Computed values

We ran DFT (PBEsol) on In/W2N(001) (single adatom, clean surface, tetragonal β-Mo2N structure type) (non-reacted adsorption configuration) (remark: the same calculation in r2SCAN+rVV10 missed its lab check; the surface is metastable, as it has a lower form) and found that its adatom adsorption energy vs. free atom, sign chosen so that positive means bound is 3.51 eV.
We ran DFT (PBEsol) on a single Ni adatom on bare MgO(100) (unreacted with the surface) (remark: the same calculation in r2SCAN+rVV10 missed its lab check) and found that its adatom adsorption energy vs. free atom, sign chosen so that positive means bound is 2.09 eV.
When an isolated silver atom adsorbed on pristine monoclinic HfO2(-111) (non-reacted adsorption configuration) is calculated with r2SCAN+rVV10 (remark: this method missed its lab check), the adatom adsorption energy vs. free atom, sign chosen so that positive means bound is 0.98 eV.
When an isolated Al adatom on clean Ta-terminated θ-TaN(0001) (non-reacted adsorption configuration) is calculated with RPBE (remark: the same calculation in r2SCAN+rVV10 missed its lab check), the adatom adsorption energy vs. free atom, sign chosen so that positive means bound is 3.45 eV.
When a manganese adatom on tungsten (110) (non-reacted adsorption configuration) is calculated with DFT (PBEsol) (remark: the same calculation in r2SCAN+rVV10 missed its lab check), the adatom adsorption energy vs. free atom, sign chosen so that positive means bound is 3.91 eV.
We ran r2SCAN+rVV10 on a single Ni adatom on Rh(111) (unreacted with the surface) (remark: this method missed its lab check; the slab's magnetism may be an artefact) and found that its adatom adsorption energy vs. free atom, sign chosen so that positive means bound is 3.78 eV.
When a single In adatom on Si(100)-(2×1):H (1 H per Si dimer atom) (non-reacted adsorption configuration) is calculated with DFT (PBEsol) (remark: the same calculation in r2SCAN+rVV10 missed its lab check), the adatom adsorption energy vs. free atom, sign chosen so that positive means bound is 1.45 eV.
We ran DFT (PBEsol) on a single Rh adatom on Ta(110) (unreacted with the surface) (remark: the same calculation in r2SCAN+rVV10 missed its lab check) and found that its adatom adsorption energy vs. free atom, sign chosen so that positive means bound is 7.41 eV.